Simulation summary

MgO (Fm-3m), N on O's site, charge -1
functional: HSE06 hybrid DFT
diagonal element of the isotropic on-site force-constant matrix of N: 19.8 eV/Å²